Formula  Space group  Theory  Remark  Result
CsAsSTe  R3m  GAM  doubtful  direction-averaged hole mass mh (harmonic mean) 0.679 m₀
rubidium aluminum indium iodide (RbAlIn2I6)  R3  r2SCAN  -  direction-averaged hole mass mh (harmonic mean) 1.385 m₀
calcium silver sulfide (CaAg2S2)  P-3m1  TASK  -  direction-averaged hole mass mh (harmonic mean) 0.571 m₀
Sr3BaS4  Pm-3m  r2SCAN+D4+SOC  -  direction-averaged hole mass mh (harmonic mean) 0.584 m₀
Fr2Se2S  Cmc21  PBEsol  doubtful  direction-averaged hole mass mh (harmonic mean) 3.199 m₀
silver tantalum oxide (Ag7TaO6)  R3  r2SCAN+D3(BJ)  -  direction-averaged hole mass mh (harmonic mean) 1.667 m₀
lithium titanium ruthenium antimonide (LiTiRuSb)  F-43m  optPBE-vdW  -  direction-averaged hole mass mh (harmonic mean) 0.820 m₀; isotropic shear modulus μ (Hill approximation) 59.42 GPa; VRH Young's modulus 155.4 GPa; elastic stiffness constant C11 187.8 GPa; elastic stiffness constant C12 108.3 GPa
titanium iridium rhodium antimonide (Ti4IrRh3Sb4)  P-43m  r2SCAN  -  direction-averaged hole mass mh (harmonic mean) 0.623 m₀; isotropic shear modulus μ (Hill approximation) 64.51 GPa; VRH Young's modulus 170.5 GPa; maximum zone-centre phonon frequency ω_max of the modelled cell 278.1 cm⁻¹; excess enthalpy over a mechanical mixture of F-43m TiRhSb and F-43m TiIrSb 0.373 meV atom⁻¹; Hill-averaged Poisson ratio 0.321
Cs3RbNa2P2  P3m1  r2SCAN  -  direction-averaged hole mass mh (harmonic mean) 2.459 m₀; maximum zone-centre phonon frequency ω_max of the modelled cell 173.3 cm⁻¹; excess enthalpy over a mechanical mixture of P63/mmc Rb2NaP and P63/mmc Cs2NaP 3.712 meV atom⁻¹
La2Sr2S3OCl2  Pm  PBEsol  doubtful  direction-averaged hole mass mh (harmonic mean) 2.326 m₀
CoAg3C6As6  P-31m  r2SCAN  doubtful  direction-averaged hole mass mh (harmonic mean) 1.437 m₀
hafnium zirconium tin selenide (HfZrSnSe6)  P312  mBEEF  -  direction-averaged hole mass mh (harmonic mean) 0.590 m₀